crystal & space group & case & theory & remark & result \\
\hline
alpha-quartz silica & - & H–Al complex (Hᵢ–Al_{Si}), M_tot = 1 μ_B at q = +1, M_tot = 0 μ_B at q = 0 & DFT-HSE06 & - & (0/1+) donor level above the valence band 0.19 eV; (0/1+) donor level below the conduction band 7.63 eV \\
tetragonal SrTiO3 & I4/mcm & vacancy of Sr next to interstitial H, charge -1, Cs symmetry & HSE06 at r2SCAN's lattice & the perfect host has unstable modes in r2SCAN & H–O bond length at the defect 0.964 Å; H...O separation between the hydrogen of the defect and the closest acceptor it points towards 2.544 Å \\
amorphous indium gallium zinc oxide with an atomic ratio of In:Ga:Zn = 2:1:2 & - & O atom (bonded to 2 In and 2 Zn; 2.63 Å from the defect) at an O vacancy with one H 2.3 Å away (charge -1; as H on metal; the missing O was bonded to 2 In and 1 Zn; the metals nearest to the vacant site are In at 1.6 Å, In at 1.8 Å, Zn at 2.3 Å, Zn at 2.8 Å and Zn at 3.3 Å) & DFT-r2SCAN & such values missed their lab check; a learned potential made the glass; metals trap two of the electrons, and in HSE06 such forms are almost never as stable as charge +1 & C_Q (e²qQ/h) of ¹⁷O 1.54 MHz; asymmetry parameter η of the electric field gradient tensor 0.55 \\
TiN(001)/monoclinic HfO₂(010)/TiN(001) capacitor with excess oxygen (7.5 atoms/nm²) & - & added N atom (bonded to 1 N at 1.40 Å and 3 Ti at 2.04 to 2.16 Å; in the electrode's outer plane) at interstitial N (in the electrode's outer plane) in a stack & LAK ΔSCF on r2SCAN geometries & atoms' shifts narrowly missed their lab check; one small model of the interface; includes a wider rearrangement of the stack & N 1s CEBE (zero at EF, scale calibrated to one measured line) 397.34 eV; ΔBE of N 1s (reference: mean line inside the electrode, defect absent) 0.34 eV \\
initially bare monoclinic HfO2(-111), after adding 5.3 HF per nm² & - & one impact of a neutral 25 eV Ar atom, perpendicular impact, aimed 1.68 Å laterally from a H atom 0.8 Å beneath the top and 1.51 Å from an O atom 1.7 Å beneath the top, 0 K slab, at the instant of greatest force on the projectile & RPBE on r2SCAN geometries & not checked against measurements; one trajectory, not a mean & potential energy relative to the slab at rest and the projectile at infinity 20.33 eV \\
cubic BAs & F-43m & Si on B's site next to a vacancy of B, charge -2 & DFT-r2SCAN & such values missed their lab check, which had only other elements; one k-point can split like atoms by about 0.3 eV & mean initial-state B 1s binding energy shift of 2 atoms at 2.9 Å from the defect centre, relative to the pristine crystal -0.83 eV; mean initial-state B 1s binding energy shift of 2 atoms at 3.8 Å from the defect centre, relative to the pristine crystal -0.96 eV; mean initial-state B 1s binding energy shift of 4 atoms at 4.4 Å from the defect centre, relative to the pristine crystal -0.95 eV; B 1s EB(defective) − EB(pristine) in the initial-state picture for an atom 5.0 Å from the defect centre -0.97 eV \\
hexagonal niobium nitride (NbN) & P6̄m2, No. 187 & Zn in an interstitial position (Znᵢ) & optB86b-vdW on r2SCAN geometries & not checked against measurements & dissolution energy of Zn, referenced to bulk Zn 8.26 eV \\
V_Si-3H complex near the Si₄O₅N₂/Si(001) interface & - & located in Si, interface 1 at a distance of 1.0 Å & DFT-r2SCAN & one site in one model; not checked against measurements & binding energy of 3 H relative to free atoms (positive = bound), in charge state +1 before and after 8.77 eV; binding energy of 3 H relative to free atoms (positive = bound), in charge state 0 before and after 8.66 eV; binding energy w.r.t. 3 gas-phase H atoms (positive when bound), Fermi level at the valence band edge of Si 8.77 eV; energy released on binding 3 free H atoms, EF at mid-gap of Si 8.66 eV; binding energy vs. 3 free H atoms (bound if > 0), Fermi energy at the conduction-band minimum of Si 8.66 eV \\
third transition state in the aqueous cleavage of the Si-N bond of Si(NH2)F2-NHSiH3 (a cluster model of silicon nitride) by HF with H3PO4 & - & 3 further explicit waters, etchant at 1 mol/L, its parts already together, associative path; at this point: 2 H transfers & ωB97M-V/SMD//B3LYP-D4 & - & WBI(Si–N_leaving) 0.58; charge of the central Si in Knizia's intrinsic atomic orbital scheme 1.89 e; leaving-nitrogen IAO charge -1.12 e \\
bare Ni(111) surface & - & recoil ejection of Ni from the surface, outermost Ni atom (9 Ni–Ni bonds to the surface) given a recoil energy of 6.479 eV along the outward normal, 0.62 nm² cell, 0 K, single trajectory & r2SCAN molecular dynamics & - & sphere-integrated magnetic moment on the Ni after 119.49 fs 1.59 Bohr magnetons; sphere-integrated magnetic moment on the Ni after 159.71 fs 1.59 Bohr magnetons \\
amorphous In-Ga mixed oxide with a molar In-to-Ga ratio of 3:1 & - & O atom (bonded to 4 In; 2.51 Å from the defect) at an O vacancy with one H 2.3 Å away (charge -1; as H on metal; the missing O was bonded to 3 In; the metals nearest to the vacant site are In at 1.3 Å, In at 2.0 Å, In at 2.5 Å, In at 3.7 Å and In at 3.8 Å) & DFT-r2SCAN & such values missed their lab check; a learned potential made the glass; the structure isn't a minimum in HSE06; it may ionize in a larger cell; metals trap two of the electrons, and in HSE06 such forms are almost never as stable as charge +1; the sign means little, as η is near 1 & C_Q (e²qQ/h) of ¹⁷O -2.75 MHz; asymmetry parameter η of the electric field gradient tensor 0.96 \\
amorphous In-Zn mixed oxide with a molar In-to-Zn ratio of 1:2 & - & Zn atom (bonded to 4 O; 1.99 Å from the defect) at an O vacancy (charge +2; the missing O was bonded to 2 In and 2 Zn; nearest metals Zn at 1.9 Å, In at 1.9 Å, Zn at 2.0 Å, In at 2.5 Å and Zn at 3.0 Å) & LAK on r2SCAN geometries & such values missed their lab check; a learned potential made the glass & electric quadrupole interaction constant C_Q(⁶⁷Zn) 22.0 MHz \\
NH2 adsorbed on hydroxylated rutile SnO2(110), with 4.7 terminal OH and 4.7 bridging OH per nm² & - & coverage 0.78 per nm², intact & RPBE-D3//r2SCAN+rVV10 & not checked against measurements; depends on the slab's thickness; at best metastable, as a reacted form is lower in r2SCAN+rVV10 & energy of adsorption, negative when adsorption is favorable -0.40 eV \\
cubic OsAl & Pm3̄m, No. 221 & diffusion of interstitial Br, in 1 bar HBr + 1 bar H₂, dilute limit assumed, compound phases excluded & r2SCAN+rVV10 + harmonic transition-state theory on rescaled r2SCAN geometries and vibrations & not checked against measurements; the small cell strains the interstitial, raising its energy; the small cell strains the saddle, raising its energy & log10 permeability in atoms/(m·s) at 100 °C -114.9; log10 permeability in atoms/(m·s) at 400 °C -56.1; log10 permeability in atoms/(m·s) at 800 °C -28.8 \\
V_As defect in the vicinity of the interface between HfO₂ and the Ga-terminated (001) surface of GaAs & - & d = 1.8 Å from interface 1 on the GaAs side, upper GaAs (001) face with cation termination contacting HfO₂, 4×Ga coordination & DFT-HSE06 & one site in one model; one charge is only metastable; includes a wider rearrangement of the stack; not converged with the cell's size; this method missed its lab check & trap energy ET − EV for the -1/-2 transition, with respect to the GaAs valence band 1.70 eV; depth of the (-1/-2) level below the GaAs conduction band minimum -0.45 eV; (-1/-2) charge transition level above the a-HfO₂ VBM 3.87 eV; (-1/-2) charge transition level below the CBM of amorphous HfO₂ 1.68 eV \\
orthorhombic (Pca2_1) Hf₀.₅Zr₀.₅O₂(001) ferroelectric capacitor with Ti-terminated TiN(111) electrodes at zero bias & - & 8 cation planes thick, ordered alloy, rock-salt TiN strained to fit the film, single domain, polarization counted from cubic fluorite, with Sn in place of all the outermost cations at its top interface, at the top electrode & PBEsol with a finer k-mesh on r2SCAN+rVV10 geometries & the same calculation in r2SCAN+rVV10 missed its lab check; an interface reacted; includes any change in the interface's bonding & change in the interfacial barrier EC − EF on ferroelectric switching (P away from minus toward the electrode) 0.75 eV \\
Ta5N6 & P63/mcm & Zr migration by the interstitial mechanism & optB86b-vdW on r2SCAN geometries & not checked against measurements; a lower path may be missing; may be a little too low, as the path may rely on the cell's periodic images & diffusion barrier along [001] 6.60 eV; upper bound on the barrier to 3D long-range migration, Em 7.09 eV; solution energy at the highest saddle point, relative to bulk Zr 6.30 eV; diffusion barrier between interstitial sites, excluding paths that rest on a host atom's site 15.31 eV \\
amorphous Ga-Zn mixed oxide with a molar Ga-to-Zn ratio of 5:1 & - & O atom (bonded to 3 Ga; 2.35 Å from the defect) at interstitial H (charge -1; as a hydroxyl; nearest metals Ga at 2.4 Å, Ga at 2.5 Å, Ga at 2.6 Å, Ga at 3.1 Å and Ga at 3.2 Å) & HSE06 on r2SCAN geometries & such values missed their lab check; a learned potential made the glass; metals trap two of the electrons; includes a lasting rearrangement of the glass & C_Q (e²qQ/h) of ¹⁷O 6.00 MHz \\
amorphous In-Zn mixed oxide with a molar In-to-Zn ratio of 2:1 & - & O atom (bonded to 3 In and 1 Zn at 2.07 to 2.21 Å), defect-free quenched configuration #6 & r2SCAN with semicore states & such values missed their lab check; a learned potential made the glass & C_Q (e²qQ/h) of ¹⁷O -2.65 MHz \\
single cobalt adatom on Cu(100) whose surface layer is a quarter Ge & - & - & RPBE & not checked against measurements; the adatom is metastable, as it's lower once it enters or rearranges the surface; the added element's arrangement is assumed & hopping diffusion barrier E_hop along the lowest-barrier direction 0.705 eV; adatom–substrate atom exchange barrier 0.182 eV \\
O₂* → 2 O* over amidinate-covered Ir(111) at a Me-amd density of 2.5 nm⁻² & - & 1.61 nm² cell, Me-amd: N,N'-dimethylacetamidinate & harmonic transition-state theory on optB88-vdW//rev-vdW-DF2 & the same calculation in rev-vdW-DF2 missed its lab check on clean surfaces' barriers; an adsorbed state may be short-lived & log10 of the forward rate constant in s⁻¹ at 200 °C 12.8; log10 of the forward rate constant in s⁻¹ at 300 °C 12.8; log10 of the forward rate constant in s⁻¹ at 400 °C 12.8 \\
In₂O₃ in the amorphous state & - & In atom (bonded to 6 O; 3.77 Å from the defect) at an O vacancy with one H 2.1 Å away (charge -1; as H on metal; the missing O was bonded to 3 In; the metals nearest to the vacant site are In at 1.6 Å, In at 1.8 Å, In at 2.1 Å, In at 3.6 Å and In at 3.8 Å) & DFT-r2SCAN & such values missed their lab check, which had only other elements; a learned potential made the glass; it may ionize in a larger cell; metals trap two of the electrons, and in HSE06 such forms are almost never as stable as charge +1 & indium-115 quadrupolar coupling C_Q 149 MHz; asymmetry parameter η of the electric field gradient tensor 0.55 \\
bare Rh(111) surface & - & band of the C-C stretch of CH bonded to two C and Rh (mixed with the bend of CH bonded to two C and Rh; the higher in wavenumber of 2 such; 2 modes per cell) at the reacting site before the step C5H5* + H* → CpH (earlier: CpH dissociates at a bond to H), 1.0 nm² surface cell & r2SCAN+rVV10 & such values missed their lab check in r2SCAN+rVV10 & min. harmonic freq. in the band 1287 cm-1; harmonic wavenumber of the highest mode in the band 1315 cm-1 \\
gas-phase reaction of TaI₅ with (CH₃)₂NNH₂ to form Ta(CH₃N(CH₃)NH)I4 by proton transfer and HI elimination & - & - & transition-state theory with Eckart tunneling on PBE0-D3(BJ)//ωB97X-D3(BJ) & the same calculation in ωB97M-V missed its lab check on rates; overstated, as the saddle lies below the reactants & log10 of the high-pressure-limit rate constant (cm³ molecule⁻¹ s⁻¹) at 100 °C -14.7; log10 of the high-pressure-limit rate constant (cm³ molecule⁻¹ s⁻¹) at 200 °C -14.9; log10 of the high-pressure-limit rate constant (cm³ molecule⁻¹ s⁻¹) at 300 °C -15.0; log10 of the high-pressure-limit rate constant (cm³ molecule⁻¹ s⁻¹) at 400 °C -15.1 \\